Simulation summary

crystal & space group & case & method & remark & single-grain lattice thermal conductivity κ$_{l}$ (a axis, 100 nm grain) [W m-1 K-1] & b-axis κ$_{ph}$ within one 100 nm crystallite [W m-1 K-1] & c-axis lattice thermal conductivity of a single 100 nm grain [W m-1 K-1] \\
\hline
AuPS$_{2}$ & Pm, no. 6 & at 300 K & r2SCAN+rVV10 & - & 7.4 & 14 & 1.7 \\
Ba2MgReN4 & P21/m & at 300 K & r²SCAN & metallic, and in good metals electrons carry most of the heat; the lattice part leaves out scattering by electrons, so may be too high & 2.3 & 3.2 & 3.0 \\